DFT results

We ran r2SCAN+rVV10 on TiO₂(112) [I4₁/amd]/Bi₂Al₄O₉(010) and found that its ideal work of separation is 0.21 J/m², its closest atomic contact across the interface is 2.08 angstrom and its interface dipole potential step ΔV is 0.93 eV.
We ran r²SCAN on Si→Sb substitution at the CoSi₂(110)/Si(110) junction interface (1.59 × 10¹⁴ atoms per square centimeter) (remark: the contact is strongly strained; an idealized interface; this method failed its lab check) and found that its E(Si site, interior of Si) − E(main interface site) is 0.64 eV, its energy on the substitutional site in the fifth atomic layer of Si relative to the main interface site is 0.56 eV, its E_rel (substitutional, Si atomic layer 3, main interface site = 0) is 0.37 eV, its dopant energy on the Si lattice site in the second Si atomic layer from the interface, relative to the primary interface site is 0.24 eV, its energy on the substitutional site in the first atomic layer of Si relative to the main interface site is 0.00 eV and its energy change on moving the impurity from the main interface site to the Si site in the bulk of CoSi₂ is 0.97 eV.
We ran r2SCAN+rVV10 on YMg(100)/LiNbO₂(0001) (remark: this method failed a lab check: work of separation) and found that its ideal work of separation is 1.27 J/m².
We ran r²SCAN on PdSb on Ge(110) and found that its interfacial energy is 0.49 J/m².
When ZnSe(110) with a CsPbF₃(110) overlayer is calculated with r2SCAN+rVV10 with HSE06 band edges, the VBM of CsPbF₃ relative to ZnSe is -0.34 eV.
When ZnO(101̄0) with a TiH₂ overlayer is calculated with r²SCAN, the interfacial energy is -3.25 J/m².
When 1L-h-BN in contact with NbSe₂ is calculated with r2SCAN+rVV10 with HSE06 band edges, the ΦBn is 4.577 eV and the ΦBp is 1.044 eV.
When Ni(100)/SiS₂(010) is calculated with r2SCAN+rVV10, the closest atomic contact across the interface is 2.19 angstrom and the interface dipole potential step ΔV is -0.40 eV.
We ran r2SCAN+rVV10 with HSE06 band edges on a ZrMo₂(110) contact on Au₂O₃(010) (remark: this method failed a lab check: a barrier's change between two metals on one substrate) and found that its ΦBn is 1.63 eV and its ΦBp is 0.87 eV.
When TiAl(101) on CaF₂(111) (fluorite structure) is calculated with r2SCAN+rVV10 with HSE06 band edges, the ΦBn is 2.74 eV.
When Ge(110) with a GaAs(110) overlayer is calculated with HSE (remark: this method missed its lab check), the CBM of GaAs relative to Ge is 0.04 eV. Experimentally, the interface of Ge with GaAs has a conduction band offset of 0.27 eV (GaAs's edge is the higher).
When Si(001) with a PtSi overlayer, with As segregation is calculated with r2SCAN with HSE06 band edges (remark: this method failed its lab check), the ΦBn is 0.58 eV and the ΦBp is 0.54 eV.
When Y₂C(0001)/Na₂Te(111) is calculated with r2SCAN+rVV10 (remark: this method failed a lab check: work of separation), the ideal work of separation is 0.34 J/m².
When a TaN(101̄0) [P6̄m2] contact on Te(101̄0) is calculated with r2SCAN+rVV10 with HSE06 band edges (remark: this method failed a lab check: a barrier's change between two metals on one substrate), the ΦBn is 0.52 eV and the ΦBp is -0.11 eV.
We ran r2SCAN with HSE06 band edges on AlP(001) with a Ni₃B overlayer (remark: this method failed its lab check) and found that its ΦBn is 0.78 eV and its ΦBp is 1.47 eV.
When Ta₂C(011̄1)/YScO₃(001) is calculated with r2SCAN+rVV10, the closest atomic contact across the interface is 1.98 angstrom and the interface dipole potential step ΔV is 1.69 eV.
We ran r2SCAN+rVV10 on Cmce KO(111) on R-3 ZnPtF6(01-12) and found that its ideal work of separation is 1.08 J/m², its closest atomic contact across the interface is 2.39 angstrom and its interface dipole potential step ΔV is -4.69 eV.
When Bi₂MoO₆(100)/AlP(100) is calculated with r2SCAN+rVV10, the closest atomic contact across the interface is 1.68 angstrom and the interface dipole potential step ΔV is -0.78 eV.
When YGa0.5Sc0.5O3/PbSn0.25Ti0.75O3 on SrTiO3(001) is calculated with a dielectric-dependent hybrid with spin–orbit coupling (remark: this method failed a lab check: barrier for electrons), the CBM of PbSn₀.₂₅Ti₀.₇₅O₃ relative to YGa₀.₅Sc₀.₅O₃ is -3.251 eV.
We ran r2SCAN+rVV10 on CoSi(100)/DyH₂(111) and found that its ideal work of separation is 2.59 J/m², its closest atomic contact across the interface is 1.60 angstrom and its contact potential difference Φ(CoSi) − Φ(DyH₂) is 1.63 eV.
We ran r2SCAN with HSE06 band edges on GaAs(001) with a Eu overlayer (remark: this method failed a lab check: a barrier's change between two contacts on one III–V crystal; this method failed a lab check: a barrier's change between two nitrides or other such compounds on Si or Ge) and found that its ΦBn is 0.37 eV and its ΦBp is 0.85 eV.
We ran r2SCAN+rVV10 on ScPtSb(100)/PbCl₂(100) and found that its ideal work of separation is 1.05 J/m², its closest atomic contact across the interface is 2.50 angstrom and its interface dipole potential step ΔV is -0.87 eV.
When LaYO₃(110) with a 6H SiC(0001)B overlayer is calculated with r2SCAN+rVV10 with HSE06 band edges, the VBM of SiC relative to LaYO₃ is 3.01 eV and the CBM of SiC relative to LaYO₃ is -0.43 eV.
We ran r2SCAN with HSE06 band edges on crystalline HfVN2 on amorphous ZrO2 with 4.5 O/nm² between them (remark: a learned potential made the glass; doubtful) and found that its ΦBp is 3.549 eV.